First-principles data

compound  space group  case  method  relative DMFT spectral weight of the magnetic ions at the poorer gap edge (taken as 0 for no gap or a gap set by a wide band) [%]
B20 MnSi  #198  double counting: fixed, kelvin: 600  PBEsol+DMFT at 600 K with a fixed double counting  0.0